Calculations on orthorhombic Fe5Al3 (Cmmm) (uniaxial ε_[001] = +1.5%, ε_⊥ = 0) with r²SCAN (remark: doubtful: it relaxed to a cell whose proportions differ from the given one's by over 8%) yield a mean density of states in a window of roughly ±0.2 eV centred on E_F of 0.630 states/eV per atom, a near-E_F spin polarization of -41.73 %, a largest on-site spin moment of 2.784 μB, an energy relative to the unstrained structure of 1.944 meV atom⁻¹ and a uniaxial normal stress (compression negative) of 3.994 GPa.